Computed values

compound, symmetry, case, functional, lowest zone-centre optic mode frequency (negative when imaginary) [1/cm]
CaNi2AgZn2, P-3m1, -, DFT (PBEsol), 87.59
europium iron hydride (Eu2FeH6), Fm-3m, "+1% biaxial strain in the (001) plane, other dimensions held", DFT (PBEsol), 105.6